First-principles data

When SrCa3Zn (Cm, no. 8) is calculated with r²SCAN, the lattice constant a is 13.59 Å, the lattice constant b is 4.213 Å, the lattice constant c is 14.61 Å, the density is 2.356 g/cm³, the mean distance to the nearest neighbour is 3.222 Å and the β of the conventional cell is 113.0 °.
We ran SCAN+rVV10 on a Pt substitutional on Pd (Pt_Pd) in SrMgPdSi2 (I-4m2, no. 119) (1 in 5) and found that its density of states within about 0.4 eV of the Fermi level is 0.328 states/eV per atom.
When a Ga substitutional on Al (Ga_Al) (site 4 of 4) in Mo3Al8 (C2/m, no. 12) (1 in 24) is calculated with HSE06 (remark: doubtful: the average over energy may be far from the value at the Fermi level itself, and can even change the other way), the density of states within about 0.4 eV of the Fermi level is 0.075 states/eV per atom.
When a (100)-oriented VHfTaO6 surface (P4_2nm, no. 102) (4.7 Å film) is calculated with HSE06, the net moment is 0.22 μB per atom.